{"formula": "ZrV2H4", "sg": "I41/a", "xc": "r2SCAN meta-GGA", "V/N [Å³ per atom]": 8.3}
{"formula": "Ba3In2O4S2", "sg": "No. 38", "xc": "r2SCAN+rVV10", "ρ [g/cc]": 5.08, "E_compound − E_competing phases [meV/atom]": 186, "cohesive energy [eV atom⁻¹]": 4.82}